Formula, Symmetry, Method, Result
B4MnW3, #25, DFT (r2SCAN), "electrons per atom (filled shells, W 5d) 4.9; band centre from the Fermi level (filled shells, W 5d) -4.25 eV; electrons per atom (filled shells, Mn 3d) 5.7; band centre from the Fermi level (filled shells, Mn 3d) -2.99 eV; electrons per atom (filled shells, B 2p) 2.6; band centre from the Fermi level (filled shells, B 2p) -5.91 eV"
Ir2Nb3Ru3, #47, DFT (r2SCAN), states at the Fermi level 0.61 per eV per atom
PtSi2, #58, DFT (r2SCAN), states at Fermi level with spin-orbit coupling 0.32 per eV per atom; cohesive energy with spin-orbit coupling 5.23 eV/atom
Ag3Ga2Zn7, #10, DFT (r2SCAN), unscreened plasma energy of free electrons 6.57 eV; least unscreened plasma energy over polarisations 6.21 eV; lowest plasmon 11.52 eV; plasmonic quality −ε1/ε2 at 633 nm 1.2; sunlight absorbed by an opaque piece 19 %; daylight through a 10 nm film 14 %
Ir7Mg4P6, #229, DFT (r2SCAN), bulk modulus 196 GPa
Ca8Cu2Mg, #12, DFT (r2SCAN), unscreened plasma energy of free electrons 2.77 eV; least unscreened plasma energy over polarisations 2.53 eV; lowest plasmon 9.29 eV; plasmonic quality −ε1/ε2 at 633 nm 1.6; sunlight absorbed by an opaque piece 27 %; daylight through a 10 nm film 55 %
K3Mg2PaSe6, #12, r²SCAN+rVV10, energy above hull 0.0 meV/atom; cohesive energy 4.02 eV/atom; density 4.49 g/cm³; formation energy with spin-orbit coupling -1.575 eV/atom
CsGaH4, #62, DFT (r2SCAN), elastic constant (C44) 3.3 GPa; elastic constant (C55) 4.4 GPa; elastic constant (C66) 8.8 GPa